Computed values

- zincblende aluminum antimonide, Gd_Al: HSE06 (remark: this charge state isn't settled) distance from the Gd atom to its nearest neighbour, Sb (charge +2) 3.03 Å, displacement of the Gd atom from the lattice site (charge +2) 1.21 Å, distance from the Gd atom to its nearest neighbour, Sb (charge +1) 2.96 Å, displacement of the Gd atom from the lattice site (charge +1) 0.81 Å, distance from the Gd atom to its nearest neighbour, Sb (charge 0) 2.91 Å, displacement of the Gd atom from the lattice site (charge 0) 1.78 Å
- GaAlSb2 (space group P-4m2), Gd on Al's site, an ordered alloy: HSE06 distance from the Gd atom to its nearest neighbour, Sb (charge 0) 2.93 Å, displacement of the Gd atom from the lattice site (charge 0) 2.25 Å